First-principles data

formula, case, theory, remark, peak total electron-impact ionization cross section [Å²], electron energy at the peak of the ionization cross section [eV]
gaseous Ni(CNMe), name: (methyl isocyanide)nickel, binary-encounter-Bethe (BEB) theory on Hartree-Fock orbitals with an ωB97M-V threshold, not checked against measurements; its ionization threshold is unsure; Hartree-Fock's electronic state may differ from DFT's, 9.04, 94